Compound	Symmetry	System	Method	Remark	Surface energy [J/m2]
Pd2Ni6N	Fm-3m	(111) surface, 16.9 Å film	BLYP	doubtful: it includes the strain energy of another functional's geometry	1.32
RhAuCuZn(110)	F$\bar{4}$3m, #216	4.3 Å film	PBEsol	-	1.55
Y$_3$ZnGa$_3$Ge$_2$(10$\bar{1}$0)	P$\bar{6}$2m, #189	12.2 Å film	r2SCAN+SOC	doubtful: it includes the strain energy of another functional's geometry	1.01
Zr$_6$AlN(11$\bar{2}$0)	R$\bar{3}$, #148	12.6 Å film	r2SCAN	-	1.89
Pb$_3$S$_2$Se(010)	C2/c, #15	6.3 Å film	PET-MAD-S 1.6 (machine-learned potential)	-	0.62
Mg4Sn3	Immm	(100) surface, 6.5 Å film	PBEsol	-	0.67
Ni2Se3	R-3c	(0001) surface, 5.2 Å film	PBEsol+SOC	-	0.61
Pd$_8$Zn$_3$P$_2$(110)	Cmmm, #65	13.0 Å film	PET-OMAD-S (machine-learned potential)	-	1.20
HfTi$_2$O(100)	Cmmm, #65	4.6 Å film	SevenNet-l3i5 (machine-learned potential)	-	0.94
HfZrSn$_2$S$_8$(100)	I$\bar{4}$m2, #119	12.5 Å film	r2SCAN	-	0.32
Hf$_2$TiMoN$_2$(010)	Amm2, #38	7.5 Å film	optB88-vdW	doubtful: it includes the strain energy of another functional's geometry	2.73
LaPtSbO$_6$(11$\bar{2}$0)	P312, #149	5.3 Å film	PBEsol	-	1.33
Sc$_3$ZnGa$_3$Ge$_2$(10$\bar{1}$0)	P$\bar{6}$2m, #189	11.8 Å film	PET-OMat-S (machine-learned potential)	-	0.89
ordered Cd$_{0.8}$Hg$_{0.2}$Se(11$\bar{2}$0)	R3m, #160	6.5 Å film	r2SCAN	-	0.35
FrK$_2$H$_3$(11$\bar{2}$0)	P$\bar{3}$m1, #164	8.3 Å film	MS1	-	0.23
Ta$_3$TiC$_4$(11$\bar{2}$0)	R$\bar{3}$m, #166	4.7 Å film	PBEsol	-	3.89